Within r2SCAN, the point defect As_i in CuAu-I ordered InGaAs2 (an ordered alloy, in its lowest form at each charge) (remark: not checked against measurements) is found to have a lowest principal value of the elastic dipole (positive if it expands the crystal) (charge +1, Fermi level at the valence band top) of 6.5 eV, a middle principal value of the elastic dipole (positive if it expands the crystal) (charge +1, Fermi level at the valence band top) of 10.9 eV and a highest principal value of the elastic dipole (positive if it expands the crystal) (charge +1, Fermi level at the valence band top) of 20.7 eV.
A surface Pt atom (bonded to 9 Pt, and to Mo of the adsorbate; 0.1 Å above the adsorbate-free surface's top heavy atom) beside the adsorbed product of the step MoO2Cl2 → MoO2Cl* + Cl* on adsorbate-free Pt(111) (coverage 0.94 per nm²) was studied in r2SCAN+rVV10 (remark: the program warned about the relaxation's electronic state; the product may have lower forms), where its shortest bond length Pt-Pt equals 2.70 Å, its longest bond length Pt-Pt equals 2.94 Å and its bond length Pt-Mo (to the adsorbate) equals 2.48 Å.
The point defect Al_i in RuAl (Pm-3m, #221) (Al-Al dumbbell on Al's site, oriented about ⟨110⟩) was studied in PBEsol + dilute-defect thermodynamics with r2SCAN vibrations (remark: not checked against measurements; uses lower magnetic states in which it wasn't relaxed), where its log10 of the equilibrium concentration per lattice site at 400 °C (stoichiometric crystal) equals -38.7, its log10 of the equilibrium concentration per lattice site at 400 °C (0.2 at.% excess Al) equals -36.0 and its log10 of the equilibrium concentration per lattice site at 400 °C (0.2 at.% excess Ru) equals -41.3.
Within PBEsol + Landauer transport, Mo impurity at the hcp Ru (11-23)[1-100] symmetric tilt GB (substituting for Ru, 1.21 solute atoms per nm²) (remark: the same calculation in r2SCAN missed its lab check on pure metals' clean boundaries; may not be converged) is found to have a specific resistance added to the clean boundary's of -0.003 fΩ m², a specific resistance of 0.645 fΩ m², a mean electron reflection probability of 52.7 % and a Landauer conductance per area of 0.8173 ×10¹⁵ S/m².
the gas-phase reaction SnCl3I → SnCl3 + I was studied in PBE0-D3(BJ), where its Sn-I distance to the leaving ligand in the reactant equals 2.638 Å, its total Wiberg-Mayer bond order to the leaving ligand equals 0.96, its relaxed force constant of the bond that breaks equals 174 N/m, its Bader charge on the leaving ligand in the reactant equals -0.30 e and its electronic dissociation energy to unrelaxed fragments equals 265 kJ/mol.
Within scalar-relativistic r2SCAN, an isolated pair of neutral F and As atoms (lowest electronic state found, positive if the As end is positive) is found to have a dipole moment (1 Å apart) of -2.68 D, a dipole moment (1.1 Å apart) of -2.22 D, a dipole moment (1.2 Å apart) of -1.68 D, a dipole moment (1.3 Å apart) of -1.11 D, a dipole moment (1.4 Å apart) of -0.50 D and a dipole moment (1.5 Å apart) of 0.11 D.
Within r2SCAN, an O atom (bonded to 1 In, 1 Ga and 1 Zn; 2.90 Å from the defect) at an O vacancy holding one H (charge -1; as H on metal; the missing O was bonded to 2 In, 1 Ga and 1 Zn; nearest metals Ga at 1.8 Å, In at 1.9 Å, Zn at 2.6 Å, In at 3.0 Å and Ga at 3.6 Å) in a-InGaZnO (In:Ga:Zn = 1:3:2) (remark: not checked against measurements; a learned potential made the glass; it may ionize in a larger cell; metals trap two of the electrons, and in HSE06 such forms are almost never as stable as charge +1; without the cell's charged background, about 0.2 eV higher per unit of positive charge; with the core hole its sign may differ) is found to have an initial-state O 1s binding-energy shift (relative to its element's mean in the defect-free film) of 0.22 eV and an initial-state O 1s binding-energy shift (relative to the same atom without the defect) of 0.20 eV.
Within LAK on r2SCAN geometries, an O atom (neighbours Zn at 1.91 Å (which has 4 O), Zn at 2.00 Å (4 O), In at 2.15 Å (5 O), In at 2.27 Å (4 O); 2.49 Å from the defect) at an O vacancy holding one H (charge 0; as H on metal; the missing O was bonded to 1 In and 3 Zn; nearest metals In at 1.9 Å, Zn at 1.9 Å, In at 2.4 Å, In at 2.6 Å and Zn at 3.2 Å) in amorphous In-Zn oxide (In:Zn = 1:2) (remark: not checked against measurements; a learned potential made the glass; it may ionize in a larger cell; this form is never the stable one in HSE06) is found to have an isotropic ¹⁷O hyperfine coupling of -66.1 MHz, a principal ¹⁷O hyperfine value (smallest in size) of -53.0 MHz, a principal ¹⁷O hyperfine value (middle in size) of -53.6 MHz and a principal ¹⁷O hyperfine value (largest in size) of -91.7 MHz.